First-principles data

Calculations on CeCuGeH (space group P-3m1, trigonal) with HSE06 yield a D_calc of 7.08 g/cm³ and an E_hull (compound itself excluded from the hull) of 52 meV/atom.
Calculations on Ta4SiTe4 (space group Pbam) with r²SCAN yield a D_calc of 8.35 g/cm³, an E_hull (compound itself excluded from the hull) of -101 meV/atom, a cohesive energy per atom of 5.66 eV per atom and a Fermi-level density of states of 0.05 per eV per atom.
With r²SCAN, we obtain for Bi15PdSc16S48 (space group P1, triclinic) a D_calc of 4.81 g/cm³, an E_hull (compound itself excluded from the hull) of 58 meV/atom and a cohesive energy per atom of 4.31 eV per atom.
Calculations on ordered ZnTe0.8Se0.2 (space group P3m1, trigonal) with r²SCAN yield a D_calc of 5.55 g/cm³, an E_hull (compound itself excluded from the hull) of 23 meV/atom and a cohesive energy per atom of 2.50 eV per atom.